Computed values

With HSE06, we obtain for rhombohedral Au6CdZrSe6 (R3) (-0.75% (0001) biaxial strain) a theoretical energy band gap of 1.16 eV.